Calculated properties

Q: What does r2SCAN meta-GGA give for Nb₃Rh₄In [Pmma]?
A: The Nb 4d orbital occupancy per atom is 4.1, the occupied Nb 4d band center relative to the Fermi level is -2.69 eV, the Rh 4d orbital occupancy per atom is 8.2, the occupied Rh 4d band center relative to the Fermi level is -3.03 eV, the In 5s orbital occupancy per atom is 1.1 and the occupied In 5s band center relative to the Fermi level is -7.00 eV.

Q: What does r²SCAN+U+rVV10 give for RbV₃Cl₁₂ [P3̄]?
A: The DOS(EF) is 0.68 per eV per atom.